Calculated properties

When substitutional tantalum on the titanium site in rutile TiO2 in P42/mnm (charge state 0, total spin 1/2, approximate point group C2v) is calculated with PBEsol on HSE06 geometries (remark: the defect's images may have set the spin's place), the spin population summed over all O atoms is 0.03 electrons, the spin population summed over all Ta atoms is 0.00 electrons and the spin population summed over all Ti atoms is 0.97 electrons.